Task: estimate the rev-vdW-DF2 result for Nb–Br bond scission of NbBr* to Nb* + Br* over the Si termination of NbSi2(10-12) (remark: this method puts whole depositions too far uphill; the surface itself rearranges).
Answer: ΔE of reaction with adsorbates at infinite separation 0.74 eV

Q: What does r²SCAN-D4//ωB97X-D3(BJ) give for the gas-phase dissociative electron attachment e⁻ + SiF3(OEt) → SiF2(OEt)⁻ + F (remark: not checked against measurements)?
A: The 0 K thermochemical limit for the reaction is 5.06 eV.

Q: What does HSE06 give for Ni in an interstitial position (Ni(i)) in 4H-CSi (4H polytype, charge +1, spin 1/2, about Cs symmetry, nucleus: C with 4 Si at 1.85 to 2.00 Å and 1 Ni at 1.95 Å, 1.95 Å from the atom with the most spin, mean of 2 alike)?
A: The ¹³C hyperfine tensor eigenvalue with the smallest absolute value is -1.38 MHz, the intermediate-magnitude principal value of the ¹³C hyperfine tensor is -2.95 MHz, the largest-magnitude principal value of the ¹³C hyperfine tensor is 15.0 MHz and the core contribution to A_iso(¹³C) is -4.82 MHz.

Q: What does PBE0-D3(BJ)//ωB97X-D3(BJ) give for gaseous OsOF3⁺ (triplet, cation of: trifluorooxoosmium)?
A: The singlet energy relative to the triplet (without ZPE) is 0.24 eV.

Task: estimate the dielectric-dependent range-separated hybrid r²SCAN result for Ga_Te defect in a free-standing 2H-MoTe2 monolayer.
Answer: highest stable charge state 1 e and most negative stable charge state -1 e

Q: What does HSE06 ΔSCF on r²SCAN geometries give for an In atom (neighbours O at 2.08, 2.11, 2.13 and 2.48 Å; H at 1.85 Å; nearest metal Ga at 3.03 Å; 1.85 Å from the defect) at an O vacancy holding one H (charge -1; as H on metal; the missing O was bonded to 2 In and 1 Ga; nearest metals Ga at 1.6 Å, In at 2.1 Å, In at 2.7 Å, Ga at 3.5 Å and Ga at 3.6 Å) in amorphous InGaZnO4 cooled from the melt at 270 K/ps (remark: not checked against measurements; a learned potential made the glass; it may ionize in a larger cell; metals trap two of the electrons, and in HSE06 such forms are almost never as stable as charge +1; without the cell's charged background, about 0.2 eV higher per unit of positive charge)?
A: The In 3d XPS binding energy shift vs. the mean over In atoms in the defect-free film is -0.05 eV.

Q: What does HSE06 on r²SCAN geometries give for the coherent twin boundary with (111) as the twin plane in AlSb in #216 (rotational twin, free-hole concentration 2×10²⁰ cm⁻³) (remark: not checked against measurements; the cell has little or no gap)?
A: The planar fault energy is 11.9 mJ/m².

Q: What does r²SCAN+rVV10 give for titanium-doped HfO2 in the polar Pca2_1 phase, Ti on 6.25% of cation sites ((111) film, -3% biaxial strain, one Hf30Ti2O64 SQS)?
A: The cell volume divided by the number of cation sites is 31.64 Å^3, the mean polar displacement of the anions from their fluorite sites is 0.309 angstrom and the σ∥ (mean in-plane stress, tensile positive) is -14.2 GPa.

Q: What does optB88-vdW//rev-vdW-DF2 give for the reaction W(N(CH3)2)2* + H* → W(N(CH3)2)* + HN(CH3)2* on Si-terminated tetragonal WSi2(112) (remark: the same calculation in rev-vdW-DF2 missed its lab check; only an estimate, as no saddle converged)?
A: The reaction barrier referenced to the separately adsorbed reactants is 1.49 eV.

Task: estimate the r²SCAN+rVV10 result for the band of the antisymmetric deformation of CH3 bonded to N (mixed with the antisymmetric deformation of CH3 bonded to C; scissor of CH2 bonded to C and N; 7 modes per cell) at the reacting site after the step N-H* + Hf(NEtMe)4 → N-Hf(NEtMe)3* + HNEtMe on saturated AlN(10-10) with one Al–NH2 bond per topmost Al and one N–H bond per topmost N (0.9 nm² surface cell) (remark: noisy force constants; the product may have lower forms).
Answer: relative contribution of the named vibration to the band 57 %

Q: What does r2SCAN give for H interstitial in 1:2:1 (In:Ga:Zn) amorphous In-Ga-Zn oxide (charge state q = -1, hydroxyl with r(O–Ga) = 1.88, 2.04 Å and r(H···O) = 2.23 Å to the next O) (remark: a learned potential made the glass; this method's wavenumbers just missed their lab check)?
A: The O-H stretching mode frequency (harmonic) is 3658 cm⁻¹, the r(O–H) is 0.972 angstrom and the QTAIM charge of H is 0.61 e.

Task: estimate the r²SCAN+rVV10 result for pyrrole adsorbed on bare Co(0001) (intact molecule, surface coverage 1.19 nm^-2).
Answer: slab deformation energy 0.18 eV, adsorbate contribution to the deformation energy 1.41 eV, adsorbate-surface interaction energy relative to the deformed fragments -3.01 eV and nonlocal vdW term of the adsorption energy -0.58 eV

Q: What does HSE06 on r²SCAN geometries give for an In atom (bonded to 5 O at 2.08 to 2.27 Å) (the higher in coupling of 2 such) in amorphous-phase In2O3 (quenched, defect-free, sample ID 2) (remark: such values missed their lab check, which had only other elements; a learned potential made the glass)?
A: The nuclear quadrupole interaction constant C_Q(¹¹⁵In) is 180 MHz.

Task: estimate the r2SCAN result for interstitial Co (Co(i)) diffusion in NTi in #225.
Answer: QB(Co, TS) from Bader charge analysis 0.07 e, magnetic moment of Co at the transition state 0.0 μ_B, defect relaxation volume in the saddle-point configuration 16.5 Å^3, minimum Co-N distance at the transition state 1.78 angstrom and minimum Co-Ti distance at the transition state 1.89 angstrom

Q: What does r2SCAN give for β-Ga2O3 (C2/m) with H on 1.67% of the O sites (9.5×10²⁰ cm⁻³) (periodic array of neutral dopants, site beside 3 Ga (1 of them tetrahedral), at the undoped r2SCAN lattice, site symmetry m, no spin-orbit coupling) (remark: the same calculation in HSE06 missed its lab check; another form is close in energy, and other methods may prefer it; the Fermi level is uncertain)?
A: The EF − EV is 3.950 eV and the doping-induced increase in optical bandgap is 0.992 eV.

Task: estimate the r²SCAN + Boltzmann transport with a constant mean free path result for NbS in #187 (at the r2SCAN equilibrium geometry) (remark: not checked against measurements).
Answer: three-axis-averaged transverse orbital Δρ/ρ(0) at Bℓ = 100 T nm (ℓ the mean free path) 0.39 %, three-axis-averaged transverse orbital Δρ/ρ(0) at Bℓ = 1000 T nm (ℓ the mean free path) 18 %, orbital magnetoresistance with field parallel to current (average of three axes, B times mean free path = 100 T nm) 0.21 % and orbital magnetoresistance with field parallel to current (average of three axes, B times mean free path = 1000 T nm) 11 %

Q: What does RPBE on rescaled r²SCAN geometries give for a free-standing 0.45 nm diameter [0001] nanowire of Pd2Si in P-62m (4 atoms per repeat, as Pd2Si2) (remark: partly reconstructed from the ideal cut)?
A: The smearing-broadened DOS(EF) for an in-gap Fermi level is 0.0022 states/(eV atom).

Q: What does LAK on r²SCAN geometries give for an O atom (bonded to 3 In; to 3 In and 1 Zn without the defect; 2.95 Å from the defect) at an O vacancy holding two H (charge 0; as two H on metals; the missing O was bonded to 2 In and 1 Zn; nearest metals Zn at 1.9 Å, In at 2.0 Å, In at 2.1 Å, In at 3.1 Å and In at 3.4 Å) in amorphous InZnO_x (In/Zn = 1/1) (remark: such values missed their lab check; a learned potential made the glass; includes a lasting rearrangement of the glass)?
A: The C_Q(¹⁷O) is 4.83 MHz.

Q: What does PBEsol ΔSCF on r²SCAN+rVV10 geometries give for a Mo atom (in Cl3HMoO; bonded to O and 3 Cl, and to O of the surface) of the adsorbed product of the step O-MoCl4* + H2O → O-MoCl3(OH)* + HCl (earlier: MoCl5 binds at O-H and loses Cl as HCl) on surface-hydroxylated (0001) α-Al2O3 (areal density of bridging OH = 15.3 nm⁻²) (coverage 0.73 × 10¹⁴ cm⁻²) (remark: its lab check passed, but had no case like this; its calibration, in a metal, may not carry over; the product may have lower forms; less sure, as electrons probably drifted into a level that the hole pulls down; about the mean of a spin-split line; functionals disagree widely; less sure for a transition metal in a compound)?
A: The Mo 3d5/2 BE (vs. E_vac of the adsorbate-free surface, one-point calibration to experiment) is 235.49 eV.

Task: estimate the ωB97X-D3(BJ) result for gaseous WHF3⁺ (doublet, cation of: trifluorohydridotungsten).
Answer: ∠(F–W–H)_max 104 deg

Task: estimate the PBEsol result for LaPt in #63 (structure optimized with r2SCAN, axes chosen so that b > c > a).
Answer: ρ₀λ product along a (constant mean free path approximation) 11.7 ×10⁻¹⁶ Ω m², ρλ along the b axis at constant λ 15.7 ×10⁻¹⁶ Ω m², c-axis ρ₀λ figure of merit in the constant-mean-free-path approximation 8.70 ×10⁻¹⁶ Ω m² and ρλ product (constant mean free path, from the direction-averaged conductivity) 11.4 ×10⁻¹⁶ Ω m²

Task: estimate the optB88-vdW//rev-vdW-DF2 result for dissociation of adsorbed Mo(cyclo[C(CHCH3)CHCHCHCHCH]) into Mo* and cyclo[C(CHCH3)CHCHCHCHCH]* on Mo(110) (remark: this method puts whole depositions too far uphill).
Answer: ΔE of reaction with adsorbates at infinite separation -0.22 eV

Task: estimate the ωB97M-V//r²SCAN+rVV10 result for the reaction O-MoO2Cl* + H2O → O-MoO2(OH)* + HCl (co-reactant's ligand exchange; following O-H* + MoO2Cl2 → O-MoO2Cl* + HCl; the grafted Mo is bonded to two O of the surface) on hydroxylated monoclinic HfO2(-111), with 2.3 terminal OH and 2.3 bridging OH per nm² (1.31 nm² cell) (remark: r2SCAN+rVV10 missed its lab check on barriers; a higher saddle may lie on the way; the barrier may be largely the molecule's release from another site).
Answer: transition-state energy relative to the adsorbed state 1.81 eV, transition-state energy relative to the separated reactants 0.39 eV and reverse activation energy from the adsorbed products 0.41 eV

Q: What does CCSD(T)//ωB97X-D3(BJ) give for the gas-phase DEA reaction BCl2(AsH3) + e⁻ → BCl(AsH3) + Cl⁻ (remark: not checked against measurements; a ligand is only loosely held, with no true bond)?
A: The 0 K thermochemical limit for the reaction is 0.13 eV.

Q: What does HSE06 ΔSCF on r²SCAN geometries give for a Ga atom (with a share of the trapped electrons; neighbours O at 1.88, 1.90 and 1.99 Å; nearest metal Ga at 2.40 Å; 3.27 Å from the defect) at an O vacancy holding one H (charge -1; as H on metal; the missing O was bonded to 3 Ga; nearest metals Ga at 1.9 Å, Ga at 1.9 Å, Ga at 2.3 Å, Zn at 3.2 Å and Ga at 3.3 Å) in amorphous GaZnO_x (Ga/Zn = 2/1) (remark: not checked against measurements; a learned potential made the glass; metals trap two of the electrons, and in HSE06 such forms are almost never as stable as charge +1; without the cell's charged background, about 0.2 eV higher per unit of positive charge)?
A: The Ga 2p XPS binding energy shift vs. the mean over Ga atoms in the defect-free film is -0.66 eV.

Task: estimate the r²SCAN+rVV10 result for wurtzite-type Ga0.75Sc0.25N with yttrium substituted on 2.08% of the cation sites (fully relaxed, single Ga35Sc12YN48 SQS) (remark: not checked against measurements).
Answer: open-circuit longitudinal sound velocity along the c axis 7.26 km/s

Task: estimate the r²SCAN+rVV10 result for wurtzite GaN with Dy on 16.7% of the cation sites (stress-free, one quasi-random Ga40Dy8N48 cell) (remark: not checked against measurements).
Answer: electromechanical coupling factor kt² 4.8 %

Task: estimate the HISS result for a complex of hydrogen with a Ge dangling bond (back-bonded to 2 Ge + 1 O) in the near-interface region of HfO2 on Ge(001) (0.3 Å deep in Ge, interface 2, bottom Ge(001)/HfO2 interface) (remark: one site in one model; a lower structure may be missing; not checked against measurements).
Answer: passivation energy E_pass vs. molecular H2 (EF = Ev + Eg/2 of Ge, exothermic if negative) -0.71 eV

Q: What does DLPNO-CCSD(T)/CBS//B3LYP-D4 plus ωB97M-V/SMD solvation give for the reaction of the F⁻ anion with SiF3–GeH3 (model compound for SiGe) that cleaves the Si–Ge linkage in water (3 added explicit waters, c(etchant) = 1 mol/L, along the associative path) (remark: this method missed its lab check)?
A: The free energy of the pre-reaction complex with respect to the isolated reactants at 25 °C is 38.9 kJ mol⁻¹, the free energy of intermediate 1 (adduct) at 25 °C with respect to the separated reactants is -19.3 kJ mol⁻¹, the Gibbs free energy of TS2 (Si–O bond formation) relative to the separated reactants at 25 °C is 3.3 kJ mol⁻¹, the Gibbs free energy of the second intermediate (adduct) relative to the separated reactants at 25 °C is -3.0 kJ mol⁻¹, the TS3 free energy vs. free reactants (Si-Ge bond rupture, 25 °C) is 32.2 kJ mol⁻¹ and the Gibbs free energy of intermediate 3 (bond cleaved, new group on the central atom) relative to the separated reactants at 25 °C is 9.0 kJ mol⁻¹.

Q: What does ωB97M-V//ωB97X-D3(BJ) give for gaseous TaCl4 (name: tantalum tetrachloride) (remark: not checked against measurements; a ground state's spin is unsure)?
A: The adiabatic EA is 1.92 eV and the vertical detachment energy of the anion is 2.37 eV.

Q: What does r²SCAN+rVV10 give for AlMe2Cl adsorbed on amorphous SiO2 with 4.1 F per nm² (coverage 0.69 per nm², reacted: split into AlCH3Cl (on O) and CH3 (on Si), 1 Al-C bond opened) (remark: not checked against measurements; one small patch, and a learned potential made the glass; counts from the monomer, though the vapour can be largely dimers; the surface is metastable, as it has a lower form; other products may be lower)?
A: The ΔE_ads, reactive, from the gas phase (exothermic < 0) is -2.08 eV.

Task: estimate the r²SCAN (VASP) result for Zr substituting for Ge at the (111) coherent twin boundary in Ge in #227 (q = 0).
Answer: relaxation volume far from the fault 5.7 Å^3